compound	space group	method	result
Mn(OH)3	P1	r2SCAN+rVV10	volumetric mass density 3.41 g/cm³; energy relative to competing phases 29 meV per atom; E_coh 4.15 eV atom⁻¹; total DOS at the Fermi energy 0.01 per eV per atom
UPa₃N₆	P3m1, #156	PBE	max. atomic moment 1.37 μB; magnetization 0.22 T; absolute spin polarisation at the Fermi level 61 %; energy gain of the FM state over the most stable alternative spin configuration 1 meV per magnetic atom